Computed values

Fe6RhPt (P4/mmm) by r²SCAN -> formation enthalpy -0.17 eV per atom
Rb3NpF6 (C2) by r²SCAN -> formation enthalpy -3.38 eV per atom
Ba₄CrNb₃O₁₂ (Im3̄m) by r²SCAN+U -> formation enthalpy -3.14 eV per atom
Ca2Pt3Al9 (Cmcm) by r²SCAN -> Fermi-level DOS including spin-orbit effects 0.15 per eV per atom, binding energy per atom relative to free atoms (SOC included) 4.57 eV per atom